nickel monosilicide in Pnma, $\mathrm{V_{Si}}$ / RPBE + dilute-defect thermodynamics (remark: the same calculation in r2SCAN missed its lab check on diffusion in compounds) / effective (Arrhenius) formation energy at 300 °C (stoichiometric crystal) 1.26 eV / effective (Arrhenius) formation energy at 300 °C (0.2 at.% excess Ni) 0.48 eV / effective (Arrhenius) formation energy at 300 °C (0.2 at.% excess Si) 2.36 eV
interstitial H in amorphous In-Zn oxide (In:Zn = 1:5), charge -1, as a hydroxyl whose O is bonded to Zn at 1.91 Å, Zn at 1.94 Å, Zn at 2.13 Å, with the next O 3.08 Å from H / DFT-r2SCAN (remark: a learned potential made the glass; this method's wavenumbers just missed their lab check) / harmonic O-H stretch wavenumber 3010 cm-1 / O-H bond length 0.994 Å / Bader charge of H 0.50 e
tetragonal (P42/nmc) ZrO2 with Ca on 6.25% of the cation sites and compensating vacancies on 3.12% of the O sites, clamped to the polar phase's (111) plane at -2% biaxial strain, in its own lowest orientation, one quasi-random Zr30Ca2O62 cell / DFT-PBEsol (remark: not checked against measurements; the tetragonal cell is distorted, and is tetragonal only on average) / shortest edge of the pseudocubic cell 5.093 Å / middle edge of the pseudocubic cell 5.104 Å / longest edge of the pseudocubic cell 5.126 Å
beta-Si3N4 in P63/m, interstitial Si, charge -1, spin 1/2, about Cs symmetry, nucleus: Si with 4 N at 1.83 to 1.84 Å and 1 Si at 2.28 Å, 2.28 Å from the atom with the most spin / PBEsol on HSE06 geometries / net spin on the atom (in its Voronoi cell) 0.001 electrons
step in which adsorbed CH$_3$N(CH$_2$)CH$_2$CN(CH$_3$)CH$_3$ and adsorbed O react to give adsorbed CH$_3$N(CH)CH$_2$CN(CH$_3$)CH$_3$ and adsorbed OH on Ni(111) / r2SCAN+rVV10//rev-vdW-DF2 (remark: the same calculation in rev-vdW-DF2 missed its lab check) / activation barrier from the separately adsorbed reactants 1.28 eV
amorphous mixed oxide of indium, gallium and zinc in the atomic proportions 2:1:2, O atom (bonded to 1 In, 1 Ga and 2 Zn; 3.63 Å from the defect) at an O vacancy (charge +2; the missing O was bonded to 1 Ga and 3 Zn; nearest metals Ga at 1.8 Å, Zn at 2.0 Å, Zn at 2.2 Å, Zn at 2.7 Å and In at 3.6 Å) / DFT-r2SCAN (remark: such values missed their lab check; a learned potential made the glass) / quadrupole coupling C_Q of ¹⁷O 3.07 MHz / field-gradient asymmetry η 0.38
L10 CdPd, single-crystalline, (110) top surface, I ∥ [001], specularity parameter p = 0 at all surfaces / r2SCAN + a Boltzmann size-effect model (remark: not checked against measurements; its bulk resistivity comes from a calculation that missed its lab check) / square-wire resistivity at 295 K (5 nm wide) 19.6 μΩ cm / square-wire resistivity at 295 K (10 nm wide) 10.9 μΩ cm / square-wire resistivity at 295 K (20 nm wide) 6.46 μΩ cm
pristine Ru(0001), RuO4 adsorbed on a full inhibitor layer of thiophene (bound by thiophene → C4H4S*; 2.5 per nm²), 1.57 nm² periodic slab model / r2SCAN+rVV10 / shortest distance from the molecule's O to the surface's Ru 1.99 Å / height of the precursor's Ru above the undisturbed layer's top heavy atom 0.8 Å / net Bader charge of the adsorbed molecule -1.18 e
wurtzite AlN with B on 4.17% of the cation sites, (0001) film at -1% biaxial strain, one quasi-random Al46B2N48 cell / DFT (LDA) (remark: the same calculation in r2SCAN+rVV10 missed its lab check) / electromechanical coupling kt² 5.6 %
hydroxylated α-Al$_2$O$_3$(0001) slab carrying 15.3 bridging OH groups per square nanometer of surface, C atom (in C3H7AlO; bonded to 3 H and C; one of 2 alike) of the adsorbed product of the step O-H* + O-AlMe(OiPr)* → (O)2Al(OiPr)* + CH4 (earlier: AlMe2(OiPr) monomer binds at O-H and loses Me as CH4), coverage 0.73 × 10¹⁴ cm⁻² / r2SCAN on r2SCAN+rVV10 geometries (remark: the product may have lower forms) / Bader charge of C (ground state) 0.05 e / Bader charge of C (with the core hole, counting its charge) -1.10 e / adsorbate's gain of Bader electrons with the core hole (which overstates the charge transfer) 0.06 / range of the initial-state C 1s shifts over the like atoms (highest less lowest) 0.09 eV
pristine Mo(110), MoO2Cl2 adsorbed on a full inhibitor layer of CF3COOH (bound by CF3COOH → C2OF3* + O* + ½ H2; 3.9 per nm²), 1.54 nm² periodic slab model / rev-vdW-DF2//r2SCAN+rVV10 (remark: not checked against measurements) / molecular adsorption energy (negative if bound) -1.44 eV
vapor-phase H$_2$ addition to MoO$_2$I$_2$ producing Mo(OH)$_2$I$_2$ / PW6B95-D3(BJ)//ωB97X-D3(BJ) (remark: not checked against measurements) / reaction enthalpy at 298 K 2.0 kJ/mol
amorphous InGaZnO4 of low density (5.53 g/cm³), O vacancy (charge +1; the missing O was bonded to 1 In and 2 Ga; nearest metals Ga at 1.7 Å, In at 1.8 Å, Ga at 2.5 Å, Zn at 3.4 Å and In at 3.4 Å) / LAK on r2SCAN geometries (remark: not checked against measurements; a learned potential made the glass; this form is never the stable one in HSE06) / standard deviation of the whole ESR pattern from In, Ga and H hyperfine splittings 126.5 mT / standard deviation of the whole ESR pattern from In, Ga and H hyperfine splittings (without the nucleus that adds most) 49.8 mT / participation ratio of the spin (as a share of a cell of about 170 atoms) 0.051
dissociative (e,2e) reaction of gas-phase CuClBr leading to neutral CuCl and the Br⁺ ion / PBE0-D3(BJ)//ωB97X-D3(BJ) (remark: not checked against measurements; the double hybrid and the other functionals disagree) / thermochemical threshold energy at 0 K 14.08 eV
zinc-blende carborundum, $\mathrm{Ca_{C}}$ / DFT-r2SCAN (remark: the spin is unsure) / unpaired electrons (charge +4) 0.0 / unpaired electrons (charge +3) 1 / unpaired electrons (charge +2) 0.0 / unpaired electrons (charge +1) 1 / unpaired electrons (charge 0) 2 / local moment on the Ca atom (charge +3, in its PAW sphere) 0.05 μB
(101) face of alpha-cristobalite SiO$_2$ carrying 4.9 hydroxyls per square nanometre as single silanols, Al atom (in AlClH2N; bonded to N and Cl, and to 2 O of the surface) of the adsorbed product of the step O-AlCl2* + NH3 → O-AlCl(NH2)* + HCl (earlier: AlCl3 monomer binds at O-H and loses Cl as HCl), coverage 0.61 × 10¹⁴ cm⁻² / r2SCAN ΔSCF on r2SCAN+rVV10 geometries (remark: not checked against measurements; the product may have lower forms) / core-level Al 2p3/2 binding-energy shift (relative to Al bonded to 3 Cl in gaseous AlCl3) -2.06 eV / initial-state part of the Al 2p3/2 shift (relative to Al bonded to 3 Cl in gaseous AlCl3) -1.57 eV / final-state (screening) part of the Al 2p3/2 shift (relative to Al bonded to 3 Cl in gaseous AlCl3) -0.49 eV